Calculated properties

B5N2As3 in R3m, no. 160, 3 GPa by HSE03 (remark: doubtful) -> calculated band-gap energy 0.2 eV
Zn2SiO4 in I-42m by RPA@r²SCAN -> E_f -2.3 eV/atom [lab value: Zn2SiO4 (R-3): formation enthalpy -1643.1 kJ/mol (298 K)]